Computed values

compound; symmetry; system; method; remark; result
gas-phase reaction AlCl2(StBu) → AlCl2 + StBu; -; -; a collision-limit estimate on ωB97M-V//PBE0-D3(BJ); not checked against measurements; "log10 of an upper bound on the high-pressure rate constant in s⁻¹ (200 °C) -22.3; log10 of an upper bound on the high-pressure rate constant in s⁻¹ (300 °C) -15.0; log10 of an upper bound on the high-pressure rate constant in s⁻¹ (400 °C) -9.8"
amorphous HfO2 with 6.7 OH per nm²; -; "reaction O-H* + HfCp2Cl2 → O-Hf(C5H5)2Cl* + HCl (HfCp2Cl2 = dichlorobis(cyclopentadienyl)hafnium) at a full inhibitor layer of acetic acid (bound by AcOH + OH* → C2H3O2* + H2O; 6.7 per nm²), less one molecule per cell,, 1.19 nm² cell"; r2SCAN+rVV10; "a surface atom is drawn up, over an unknown barrier; an unconfirmed saddle; one patch of a glass that a learned potential made"; "Bader charge of the reacting O atom at the transition state -1.29 e; Bader charge of the reacting H atom at the transition state 0.34 e; Bader charge of the reacting Hf atom at the transition state 2.33 e; Bader charge of the reacting Cl atom at the transition state -0.35 e"
Zr(NMe2)4 adsorbed on fluorinated α-Al2O3(0001), with 15.3 bridging F per nm²; -; undissociated, 0.73 molecules/nm²; r2SCAN+rVV10; -; "shortest nonbonded distance from adsorbate H to surface F 2.47 Å; largest change in Zr-N bond length on adsorption 0.014 Å"
aqueous conversion of [B(C2H4NO2)(OH)2] (tetrahedral, singlet, ligand bound by 1 amine N and 1 carboxyl O) to [B(C2H5NO2)(OH)3] (tetrahedral, singlet, ligand bound by 1 carboxyl O, protonated at amine N); -; "balanced by liquid water; ligand, in any protonation state: glycinate"; LC-ωPBE-D3(BJ)/SMD//B3LYP-D4 with no outer waters; not checked against measurements; standard Gibbs energy change at 25 °C 30.2 kJ/mol
p(2×2) asymmetric-dimer reconstruction of bare Si(100); -; "etch step (*Si)2(*SiF)SiF → the surface without it + SiF2(g) (SiF2 leaving, with its neighbour's F; once the site has reacted with 1 F2), 1.18 nm² surface cell"; RPBE//r2SCAN+rVV10; "r2SCAN+rVV10 missed its lab check on barriers; for the first to leave a perfect terrace; it's only for a move to another site; its electronic state is in doubt; the saddle may be that of another motion"; "activation barrier 3.50 eV; reverse barrier (from an intermediate) 2.06 eV"
an isolated pair of neutral Cl and I atoms; -; lowest electronic state found, relative to the separate atoms; scalar-relativistic LDA; not checked against measurements; "interaction energy (0.6 Å apart) 950.1 eV; interaction energy (0.7 Å apart) 569.2 eV; interaction energy (0.8 Å apart) 358.9 eV; interaction energy (0.9 Å apart) 238.2 eV; interaction energy (1 Å apart) 160.5 eV; interaction energy (1.1 Å apart) 108.7 eV"
wurtzite CdSe; P6₃mc, #186; Al replacing Cd (Al_Cd); DD-RSH-CAM + a hydrogenic model with r2SCAN's band mass; "spin-orbit coupling matters here, and is left out; this method missed its lab check"; "transition level above valence band (+1/0) 2.09 eV; transition level below conduction band (+1/0) 0.02 eV"
clean Si(001)-2×1, with one Sb atom just under the site; -; reaction GeH4(g) → GeH3* + H* (dissociative adsorption) at the two atoms of one dimer (bare Si and bare Si), 2.36 nm² cell; rev-vdW-DF2//r2SCAN+rVV10; not checked against measurements; "adsorption energy before reaction (negative if bound) -0.35 eV; reaction energy (from the separated reactants to the product) -1.94 eV"